DFT results

formula	space group	functional	cell volume per atom [Å3/atom]
Ag1 Cu1 Ni4 Sn2	P4/mmm	PET-OMat-S (machine-learned potential)	14.0
Co3Pt3Ni2	Pmm2	PBEsol	12.3